Calculated properties

crystal	theory	remark	log10 of the compensating charge concentration in cm⁻³
lithium-doped Cu₂O with a dopant concentration of 10^19 cm⁻³, grown at 1100 °C and anion share 0.55	r2SCAN	-	17.31
Ge, doped with 10^20.47 cm⁻³ Ga, grown at 900 °C	r2SCAN	an upper limit	12